Calculated properties

At the DFT-r2SCAN level, BiGaO3 [R3c] shows a Voigt–Reuss–Hill shear modulus of 47.17 GPa, a VRH Young's modulus of 125.4 GPa, an elastic constant C11 of 251.7 GPa, an elastic constant C12 of 133.2 GPa and an elastic constant C13 of 45.84 GPa.

At the PET-OMat-S (machine-learned potential) level, SrAg2P [I-4m2] shows a Voigt–Reuss–Hill shear modulus of 18.40 GPa, a VRH Young's modulus of 49.47 GPa, an elastic constant C11 of 99.91 GPa, an elastic constant C12 of 33.02 GPa, an elastic constant C13 of 27.53 GPa and an elastic constant C33 of 101.4 GPa.